Computed values

1. HfTi3O8 [P2]: SevenNet-0 (machine-learned potential) formation energy per atom -3.19 eV per atom
2. Ge3Si3N8 [P-6]: LDA formation energy per atom -0.86 eV per atom
3. Sn2Pt2S7Se [P3m1]: SCAN (remark: doubtful: it includes the strain energy of another functional's geometry) formation energy per atom -0.47 eV per atom
4. Ba3Rh2MnO9 (barium rhodium manganese oxide) [P6_3/mmc, #194]: PBE+U formation energy per atom -2.20 eV per atom